First-principles data

| crystal | case | functional | remark | tilt of the tails from the surface normal [degrees] |
|---|---|---|---|---|
| bare Cu(111) | ordered monolayer of the phosphonic acid C12H24F3O3P (R-PO(OH)2 → RPO3H* + ½ H2, R = 12,12,12-trifluorododecyl), 3.04 molecules per nm², 1 per cell | rev-vdW-DF2 | this kind of calculation missed its lab check; such tilts were far too large | 58 |